monoclinic Cu2GeSTe2 (space group Cm) / HSE12s+SOC / computed band gap: 0.00 eV